DFT results

crystal, functional, remark, density [g/cm³]
amorphous Ag5Te25Se70 (at.%), r²SCAN+rVV10, a learned potential made the glass, 5.04